Relaxed structures from a DFT study of interstitial H inside the layer in free-standing monolayer GaSe

They can include metastable forms and reference structures, such as a clean host or a free molecule. Learned potentials proposed many of the starting structures, and made any amorphous part.

A slab (Ga72HSe72, charge -1), relaxed in HSE06:
145
Lattice="22.6561 0 0 -11.328 19.6207 0 0 0 21" pbc="T T F"
Se 18.874 2.22 8.049
Se 3.738 15.246 8.049
Se 0.007 2.18 8.11
Se 3.779 2.172 8.11
Se 7.554 2.177 8.11
Se 11.328 2.18 8.102
Se 15.104 2.191 8.092
Se 1.895 5.449 8.104
Se 5.67 5.447 8.11
Se -1.879 5.455 8.102
Se 9.444 5.45 8.11
Se 13.218 5.455 8.104
Se 16.991 5.462 8.1
Se -3.769 8.72 8.104
Se 0.006 8.717 8.103
Se 3.781 8.715 8.104
Se 7.561 8.722 8.11
Se 11.335 8.721 8.11
Se 15.11 8.721 8.105
Se -5.654 11.985 8.106
Se -1.884 11.985 8.104
Se 1.889 11.98 8.103
Se 5.667 11.984 8.11
Se 9.456 11.993 8.12
Se 13.223 11.983 8.114
Se 7.533 15.226 8.059
Se -7.542 15.259 8.113
Se -3.773 15.255 8.105
Se -0.011 15.256 8.1
Se 11.298 15.278 8.092
Se -9.435 18.516 8.12
Se -5.661 18.524 8.11
Se -1.891 18.527 8.104
Se 1.878 18.525 8.092
Se 5.649 18.54 8.066
Se 9.46 18.564 8.06
Ga 15.107 -0.001 9.228
Ga 13.223 3.271 9.25
Ga 17.012 3.27 9.237
Ga 20.751 3.259 9.239
Ga 3.778 13.101 9.239
Ga 11.341 13.177 9.228
Ga 1.898 16.334 9.237
Ga 5.679 16.349 9.217
Ga 13.139 16.292 9.228
Ga 0.002 19.615 9.25
Ga 7.56 19.609 9.217
Ga 1.888 3.266 9.257
Ga 5.663 3.264 9.26
Ga 9.444 3.268 9.257
Ga -3.77 6.538 9.251
Ga 0.005 6.538 9.255
Ga 3.779 6.539 9.258
Ga 7.557 6.545 9.26
Ga 11.334 6.546 9.259
Ga 15.109 6.546 9.256
Ga -5.659 9.809 9.256
Ga -1.882 9.807 9.255
Ga 1.893 9.807 9.255
Ga 5.668 9.812 9.257
Ga 9.452 9.826 9.261
Ga 13.225 9.821 9.259
Ga -7.553 13.081 9.25
Ga -3.772 13.077 9.256
Ga 0.005 13.077 9.251
Ga 7.565 13.09 9.256
Ga -5.669 16.337 9.259
Ga -1.89 16.343 9.256
Ga -7.559 19.603 9.261
Ga -3.778 19.613 9.259
Ga 11.326 19.605 9.256
Ga 8.949 16.633 9.492
H 7.579 17.424 10.16
Ga 1.889 3.264 11.711
Ga 5.665 3.264 11.716
Ga 9.447 3.266 11.713
Ga 13.227 3.266 11.705
Ga 17.016 3.258 11.697
Ga 20.756 3.255 11.7
Ga -3.769 6.534 11.707
Ga 0.006 6.536 11.71
Ga 3.779 6.538 11.714
Ga 7.557 6.543 11.716
Ga 11.336 6.541 11.715
Ga 15.114 6.537 11.711
Ga -5.656 9.805 11.713
Ga -1.88 9.806 11.712
Ga 1.895 9.808 11.71
Ga 5.669 9.813 11.711
Ga 9.45 9.815 11.715
Ga 13.229 9.804 11.713
Ga -7.542 13.075 11.708
Ga -3.768 13.076 11.713
Ga 0.009 13.078 11.707
Ga 3.783 13.098 11.7
Ga 7.565 13.092 11.714
Ga 11.353 13.084 11.691
Ga -5.652 16.343 11.713
Ga -1.88 16.344 11.711
Ga 1.911 16.337 11.697
Ga 5.693 16.341 11.66
Ga 13.225 16.328 11.691
Ga -7.551 19.61 11.715
Ga -3.773 19.614 11.715
Ga 0.009 19.613 11.705
Ga 3.787 19.614 11.682
Ga 7.575 19.6 11.66
Ga 11.324 19.604 11.714
Ga 9.536 16.295 11.801
Se 15.115 2.174 12.844
Se 1.899 18.525 12.844
Se 5.675 18.524 12.812
Se 0.001 2.18 12.854
Se 3.779 2.175 12.867
Se 7.558 2.177 12.865
Se 11.337 2.175 12.859
Se 18.884 2.178 12.868
Se -1.881 5.443 12.854
Se 1.893 5.447 12.866
Se 5.669 5.447 12.865
Se 9.446 5.447 12.865
Se 13.224 5.445 12.862
Se 16.999 5.442 12.855
Se -3.766 8.714 12.863
Se 0.007 8.716 12.864
Se 3.781 8.717 12.866
Se 7.558 8.72 12.867
Se 11.337 8.716 12.87
Se 15.117 8.711 12.87
Se -5.651 11.983 12.866
Se -1.877 11.985 12.863
Se 1.897 11.988 12.854
Se 5.665 11.99 12.854
Se 9.456 11.991 12.859
Se 13.233 11.976 12.865
Se -7.531 15.253 12.865
Se -3.762 15.254 12.87
Se 0.01 15.259 12.855
Se 3.78 15.259 12.869
Se 7.544 15.252 12.882
Se -9.432 18.516 12.859
Se -5.656 18.525 12.87
Se -1.879 18.527 12.862
Se 9.444 18.542 12.882
Se 11.408 15.214 12.951

A slab (Ga72HSe72, charge +1), relaxed in rev-vdW-DF2:
145
Lattice="22.7553 0 0 -11.3777 19.7067 0 0 0 21" pbc="T T F"
Se 7.503 15.281 8.031
Se 11.459 15.281 8.031
Se 9.482 18.707 8.03
Se 0.006 2.197 8.102
Se 3.798 2.194 8.093
Se 7.588 2.191 8.093
Se 11.376 2.191 8.094
Se 15.165 2.194 8.092
Se 18.958 2.197 8.102
Se -1.896 5.476 8.094
Se 1.897 5.477 8.094
Se 5.689 5.474 8.095
Se 9.482 5.472 8.094
Se 13.274 5.474 8.095
Se 17.066 5.477 8.094
Se -3.792 8.759 8.097
Se 0 8.759 8.097
Se 3.791 8.756 8.093
Se 7.584 8.752 8.092
Se 11.379 8.752 8.092
Se 15.173 8.756 8.093
Se -5.687 12.042 8.093
Se -1.896 12.043 8.097
Se 1.895 12.042 8.094
Se 5.686 12.035 8.101
Se 9.482 12.028 8.087
Se 13.277 12.035 8.102
Se -7.577 15.329 8.102
Se -3.789 15.327 8.093
Se -0.003 15.327 8.093
Se 3.784 15.329 8.1
Se -9.468 18.619 8.086
Se -5.682 18.615 8.092
Se -1.896 18.612 8.095
Se 1.89 18.615 8.092
Se 5.676 18.62 8.086
Ga 9.481 16.423 8.788
Ga 0.039 0.018 9.273
Ga 3.816 0.013 9.274
Ga 7.592 0.006 9.276
Ga 11.371 0.006 9.276
Ga 15.147 0.014 9.274
Ga 18.924 0.02 9.272
Ga -1.896 3.297 9.278
Ga 1.912 3.297 9.277
Ga 5.698 3.288 9.277
Ga 9.482 3.284 9.277
Ga 13.266 3.288 9.277
Ga 17.051 3.297 9.277
Ga -3.794 6.571 9.278
Ga 0.001 6.571 9.278
Ga 3.795 6.568 9.277
Ga 7.587 6.56 9.277
Ga 11.376 6.56 9.277
Ga 15.168 6.568 9.277
Ga 5.686 9.834 9.277
Ga 9.482 9.826 9.274
Ga 13.277 9.834 9.277
Ga -5.687 9.852 9.277
Ga -1.896 9.854 9.278
Ga 1.895 9.851 9.277
Ga -7.574 13.132 9.277
Ga -3.79 13.138 9.277
Ga -0.002 13.138 9.277
Ga 3.783 13.132 9.277
Ga 7.589 13.095 9.273
Ga 11.375 13.096 9.273
Ga -9.447 16.447 9.273
Ga -5.67 16.43 9.276
Ga -1.896 16.425 9.277
Ga 1.878 16.43 9.276
Ga 5.653 16.447 9.272
H 9.483 16.423 10.497
Ga 0.04 0.02 11.731
Ga 3.817 0.014 11.734
Ga 7.593 0.006 11.735
Ga 11.371 0.006 11.735
Ga 15.147 0.014 11.734
Ga 18.924 0.019 11.731
Ga -1.896 3.297 11.734
Ga 1.912 3.297 11.735
Ga 5.698 3.288 11.736
Ga 9.482 3.285 11.736
Ga 13.266 3.288 11.735
Ga 17.052 3.297 11.735
Ga -3.793 6.571 11.736
Ga 0.002 6.571 11.736
Ga 3.795 6.568 11.736
Ga 7.587 6.56 11.736
Ga 11.376 6.56 11.736
Ga 15.168 6.568 11.736
Ga 5.686 9.834 11.734
Ga 9.482 9.825 11.734
Ga 13.277 9.833 11.734
Ga -5.687 9.852 11.736
Ga -1.896 9.853 11.736
Ga 1.895 9.851 11.736
Ga -7.574 13.132 11.732
Ga -3.79 13.138 11.736
Ga -0.002 13.138 11.736
Ga 3.783 13.132 11.732
Ga 7.588 13.093 11.731
Ga 11.375 13.093 11.731
Ga -9.444 16.447 11.731
Ga -5.67 16.43 11.734
Ga -1.896 16.425 11.736
Ga 1.879 16.429 11.734
Ga 5.652 16.447 11.73
Ga 9.483 16.421 12.204
Se 0.005 2.195 12.908
Se 3.798 2.194 12.918
Se 7.588 2.191 12.919
Se 11.376 2.191 12.919
Se 15.165 2.194 12.918
Se 18.958 2.195 12.908
Se -1.896 5.475 12.919
Se 1.898 5.477 12.92
Se 5.69 5.474 12.918
Se 9.482 5.472 12.919
Se 13.274 5.474 12.918
Se 17.066 5.476 12.919
Se -3.792 8.759 12.917
Se 0.001 8.759 12.917
Se 3.791 8.757 12.919
Se 7.585 8.752 12.918
Se 11.379 8.752 12.919
Se 15.172 8.757 12.919
Se -5.688 12.043 12.919
Se -1.896 12.043 12.917
Se 1.896 12.043 12.918
Se 5.687 12.036 12.908
Se 9.482 12.029 12.919
Se 13.276 12.036 12.908
Se -7.578 15.329 12.907
Se -3.79 15.327 12.919
Se -0.002 15.327 12.919
Se 3.786 15.329 12.908
Se -9.469 18.619 12.92
Se -5.683 18.615 12.918
Se -1.896 18.612 12.918
Se 1.891 18.614 12.918
Se 5.678 18.619 12.919
Se 7.506 15.282 12.966
Se 11.458 15.281 12.97
Se 9.482 18.703 12.968

A slab (Ga72HSe72, net moment 1 μB), relaxed in rev-vdW-DF2:
145
Lattice="22.7553 0 0 -11.3777 19.7067 0 0 0 21" pbc="T T F"
Se 7.562 15.281 8.036
Se 9.51 18.655 8.036
Se 0.01 2.197 8.1
Se 3.796 2.187 8.109
Se 7.585 2.188 8.105
Se 11.376 2.19 8.095
Se 15.169 2.194 8.08
Se 18.96 2.215 8.079
Se -1.894 5.484 8.092
Se 1.899 5.476 8.102
Se 5.691 5.473 8.106
Se 9.483 5.475 8.105
Se 13.273 5.478 8.099
Se 17.062 5.489 8.09
Se -3.798 8.766 8.102
Se -0.002 8.76 8.101
Se 3.792 8.755 8.102
Se 7.589 8.757 8.109
Se 11.378 8.762 8.114
Se 15.161 8.774 8.11
Se -1.906 12.045 8.103
Se 1.889 12.037 8.093
Se 5.687 12.03 8.1
Se 9.491 12.039 8.122
Se -5.704 12.052 8.119
Se 13.256 12.069 8.13
Se -7.617 15.33 8.13
Se -3.81 15.328 8.112
Se -0.015 15.324 8.092
Se 3.769 15.318 8.08
Se -9.473 18.605 8.122
Se -5.691 18.609 8.116
Se -1.9 18.61 8.1
Se 1.891 18.61 8.081
Se 5.689 18.612 8.062
Se 11.278 15.385 8.284
Ga 5.705 16.415 9.225
Ga 7.599 19.697 9.225
Ga 0.009 0.008 9.278
Ga 3.796 0.002 9.296
Ga 7.587 -0.001 9.286
Ga 11.38 -0.001 9.27
Ga 15.172 -0.001 9.25
Ga -1.897 3.292 9.265
Ga 1.902 3.29 9.283
Ga 5.692 3.284 9.286
Ga 9.483 3.283 9.281
Ga 13.276 3.283 9.269
Ga 17.063 3.294 9.26
Ga -3.794 6.572 9.274
Ga 0 6.571 9.278
Ga 3.794 6.568 9.283
Ga 7.587 6.567 9.286
Ga 11.38 6.568 9.285
Ga 15.168 6.576 9.278
Ga 5.687 9.845 9.283
Ga 9.481 9.849 9.296
Ga -5.693 9.858 9.288
Ga -1.899 9.855 9.281
Ga 1.895 9.853 9.279
Ga 13.267 9.868 9.295
Ga -3.798 13.139 9.289
Ga -0.004 13.137 9.275
Ga 3.786 13.135 9.266
Ga 7.583 13.126 9.278
Ga 11.361 13.148 9.331
Ga 15.159 13.144 9.309
Ga -5.705 16.421 9.296
Ga -1.904 16.421 9.28
Ga 1.887 16.42 9.262
Ga 13.257 16.433 9.331
Ga 9.202 16.584 9.343
H 7.941 17.312 10.35
Ga 0.021 0.004 11.738
Ga 7.593 -0.001 11.744
Ga -1.896 3.284 11.722
Ga 1.904 3.288 11.74
Ga 5.695 3.284 11.744
Ga 9.487 3.281 11.738
Ga 13.28 3.279 11.728
Ga 17.071 3.28 11.717
Ga -3.79 6.565 11.732
Ga 0 6.568 11.736
Ga 3.795 6.568 11.741
Ga 7.588 6.564 11.744
Ga 11.382 6.562 11.742
Ga 15.176 6.562 11.735
Ga 5.689 9.845 11.741
Ga -5.685 9.85 11.746
Ga -1.895 9.852 11.739
Ga 1.897 9.853 11.737
Ga -3.788 13.136 11.747
Ga 0.004 13.138 11.734
Ga 3.793 13.138 11.723
Ga 7.592 13.118 11.737
Ga -1.888 16.421 11.738
Ga 1.902 16.421 11.718
Ga 5.732 16.426 11.689
Ga 0.008 19.704 11.729
Ga 3.798 19.704 11.707
Ga 7.603 19.668 11.689
Ga 3.803 0.004 11.754
Ga 9.483 9.842 11.754
Ga 13.28 9.847 11.754
Ga -7.581 13.135 11.768
Ga 11.39 13.101 11.782
Ga -9.443 16.43 11.783
Ga -5.68 16.42 11.755
Ga 9.5 16.411 11.872
Se 0.002 2.195 12.91
Se 3.798 2.196 12.927
Se 7.592 2.189 12.922
Se 11.386 2.185 12.911
Se 15.178 2.18 12.897
Se 18.966 2.172 12.878
Se -1.896 5.469 12.911
Se 1.897 5.476 12.919
Se 5.691 5.473 12.922
Se 9.486 5.469 12.921
Se 13.281 5.465 12.914
Se 17.072 5.463 12.909
Se 11.382 8.749 12.929
Se 15.177 8.747 12.923
Se -3.788 8.753 12.918
Se 0.002 8.757 12.916
Se 3.791 8.757 12.92
Se 7.583 8.751 12.927
Se -5.679 12.037 12.932
Se -1.889 12.042 12.919
Se 1.901 12.045 12.912
Se 5.686 12.039 12.91
Se 9.473 12.027 12.945
Se -3.779 15.327 12.924
Se 0.012 15.328 12.911
Se 3.81 15.334 12.879
Se 7.57 15.303 12.933
Se -9.472 18.627 12.945
Se -5.678 18.613 12.93
Se -1.884 18.611 12.916
Se 1.909 18.61 12.898
Se 5.702 18.605 12.873
Se 9.495 18.637 12.933
Se 13.291 12.023 12.958
Se -7.56 15.323 12.959
Se 11.437 15.293 12.964

A slab (Ga72HSe72, charge -1), relaxed in rev-vdW-DF2:
145
Lattice="22.7553 0 0 -11.3777 19.7067 0 0 0 21" pbc="T T F"
Se 0.02 2.222 8.023
Se 18.948 2.199 8.022
Se -1.906 5.525 8.004
Se 5.642 18.596 8.006
Se 9.463 18.577 8.021
Se 3.794 2.176 8.093
Se 7.581 2.186 8.08
Se 11.368 2.188 8.07
Se 15.156 2.187 8.051
Se 1.9 5.477 8.076
Se 5.687 5.468 8.08
Se 9.478 5.473 8.078
Se 13.268 5.477 8.066
Se 17.062 5.488 8.051
Se -3.801 8.777 8.062
Se 0.005 8.769 8.067
Se 3.795 8.76 8.072
Se 7.585 8.758 8.08
Se 11.376 8.762 8.078
Se 15.166 8.767 8.069
Se -1.897 12.048 8.07
Se 1.895 12.043 8.069
Se 5.688 12.04 8.072
Se 9.485 12.047 8.08
Se 13.275 12.048 8.08
Se -5.691 12.051 8.073
Se -7.591 15.331 8.09
Se -3.794 15.328 8.077
Se -0.005 15.325 8.07
Se 3.786 15.318 8.066
Se 7.585 15.323 8.076
Se 11.39 15.333 8.093
Se -9.538 18.645 8.089
Se -5.694 18.615 8.09
Se -1.905 18.61 8.073
Se 1.876 18.609 8.062
Ga -1.89 3.285 9.194
Ga 13.272 3.281 9.238
Ga 17.068 3.283 9.21
Ga -3.778 6.573 9.222
Ga -0.021 6.563 9.228
Ga 15.173 6.572 9.238
Ga -5.69 9.864 9.247
Ga -1.897 9.855 9.241
Ga 1.896 9.855 9.248
Ga -0.001 13.138 9.248
Ga 3.791 13.138 9.248
Ga 1.895 16.422 9.241
Ga 5.684 16.444 9.228
Ga -9.48 16.523 9.235
Ga -7.672 19.655 9.235
Ga -0.01 19.702 9.247
Ga 3.796 19.692 9.222
Ga 7.592 19.703 9.196
Ga 1.888 3.273 9.251
Ga 5.677 3.27 9.26
Ga 9.474 3.279 9.254
Ga 3.787 6.568 9.251
Ga 7.579 6.566 9.255
Ga 11.376 6.569 9.25
Ga 5.686 9.855 9.253
Ga 9.481 9.861 9.255
Ga 13.275 9.862 9.254
Ga -3.795 13.141 9.252
Ga 7.583 13.143 9.251
Ga -7.584 13.154 9.257
Ga 11.384 13.155 9.26
Ga -5.698 16.427 9.253
Ga -1.9 16.422 9.251
Ga 9.487 16.436 9.251
Ga -3.806 19.698 9.257
Ga 22.276 0.276 9.482
H 20.905 1.068 10.171
Ga -1.874 3.258 11.642
Ga 7.62 19.699 11.644
Ga 1.886 3.269 11.71
Ga 5.684 3.276 11.716
Ga 9.48 3.28 11.711
Ga 13.28 3.279 11.695
Ga 17.077 3.278 11.667
Ga -3.772 6.557 11.683
Ga -0.017 6.555 11.69
Ga 3.788 6.566 11.708
Ga 7.581 6.566 11.713
Ga 11.38 6.567 11.708
Ga 15.178 6.566 11.695
Ga -1.894 9.849 11.699
Ga -5.684 9.852 11.703
Ga 1.897 9.852 11.705
Ga 5.686 9.855 11.71
Ga 9.482 9.858 11.713
Ga 13.277 9.856 11.711
Ga -7.576 13.132 11.712
Ga -3.789 13.135 11.71
Ga 0.003 13.136 11.706
Ga 3.794 13.138 11.705
Ga 7.585 13.143 11.708
Ga 11.383 13.145 11.716
Ga -9.46 16.428 11.7
Ga -5.684 16.419 11.712
Ga -1.893 16.421 11.71
Ga 1.901 16.422 11.699
Ga 5.692 16.442 11.69
Ga 9.49 16.44 11.711
Ga -7.58 19.686 11.7
Ga -3.783 19.702 11.712
Ga 0.004 19.703 11.703
Ga 3.813 19.695 11.683
Ga -11.266 19.641 11.798
Se 18.973 2.183 12.823
Se -0.002 2.199 12.899
Se 3.794 2.181 12.888
Se 7.59 2.187 12.894
Se 11.385 2.188 12.881
Se 15.18 2.186 12.857
Se -1.897 5.47 12.878
Se 1.891 5.477 12.873
Se 5.686 5.473 12.891
Se 9.484 5.473 12.887
Se 13.28 5.47 12.876
Se 17.075 5.467 12.856
Se -3.79 8.749 12.87
Se 0.001 8.753 12.872
Se 3.792 8.759 12.887
Se 7.585 8.759 12.888
Se 11.379 8.757 12.887
Se 15.175 8.753 12.881
Se -5.68 12.033 12.892
Se -1.891 12.038 12.883
Se 1.898 12.042 12.885
Se 5.688 12.043 12.887
Se 9.481 12.045 12.891
Se 13.278 12.04 12.894
Se -7.57 15.31 12.893
Se -3.782 15.321 12.89
Se 0.007 15.325 12.883
Se 3.797 15.329 12.872
Se 7.58 15.331 12.873
Se 11.386 15.33 12.887
Se -5.667 18.607 12.893
Se -1.884 18.609 12.892
Se 1.905 18.614 12.871
Se 5.691 18.614 12.877
Se 9.472 18.609 12.901
Se -9.392 18.56 12.996
